Hf2Au2In (P42/mnm), (101) surface, 10.2 Å film by r²SCAN+rVV10+SOC → DOS within ~0.2 eV of E_F 0.544 states/eV per atom